Simulation summary

Si3Sn2C in P321
functional: PBEsol+D3(BJ)
formation energy: 0.19 eV atom⁻¹

CdI2-type FeBr2 in P-3m1
functional: r2SCAN+rVV10
DOS near E_F (about ±0.4 eV): 0.713 states/eV per atom
spin polarisation in the vicinity of the Fermi level: -100 %
maximum site-projected spin moment: 3.577 μ_B
measured: ordered moment 4.4 μB (CdI2 type, for Fe, extrapolated to 0 K)

β-MoSi2 in P6222, neutral Si vacancy, 27-atom cell, Si-rich
functional: DFT-PBE
ΔE_f: 1.64 eV

PbCdTe2 in R3m, Au substituting for Cd, 1 in 7
functional: DFT (LDA)
calculated width of the largest electronic gap close to E_F: 0.458 eV
calculated E_gap (HOMO-LUMO): 0.000 eV

GaSb in P3m1, Ga-site Zn (Zn_Ga), substituted fraction x = 1/18
functional: DFT-PBE
energy of substitution: 0.28 eV

TaScO4(010) surface in P-1, thickness t = 15.3 Å
functional: revTPSS
remark: doubtful: it includes the strain energy of another functional's geometry
γ_surf: 1.95 J/m2

In3GaPAs2Sb in Pm
functional: MACE-MPA-0 (machine-learned potential)
atomic volume: 28.7 Å3/atom

AlTa(010) surface in Cmmm, thickness t = 6.3 Å
functional: DFT-r2SCAN
DOS near E_F (about ±0.2 eV): 0.551 states/eV per atom

stannite HgCu2SiTe4 in I-42m, Si-site B (B_Si), substituted fraction x = 1/4
functional: revPBE
remark: doubtful: it includes the strain energy of another functional's geometry
energy of substitution: 1.10 eV

Al2Pd(311) surface in Fm-3m, thickness t = 3.6 Å
functional: DFT-r2SCAN
γ_surf: 1.63 J/m2

PbFCl-type LaOCl(100) surface, thickness t = 8.3 Å
functional: DFT-r2SCAN
γ_surf: 0.74 J/m2

CuMgS2 in C2/m
functional: RPBE
remark: doubtful: it includes the strain energy of another functional's geometry
formation energy: -0.62 eV atom⁻¹